Computed values

In experiments on InN (P63mc), the band gap is 0.7 eV (wurtzite, 298 K, approximate). InN was studied in HSE06, where its calculated energy band gap equals 0.51 eV.
Within rev-vdW-DF2, CaPbTl$_2$Se$_2$Br$_2$ in R3m (strained +3.6% in shear between [0001] and [11-20]) is found to have a calculated energy band gap of 1.09 eV.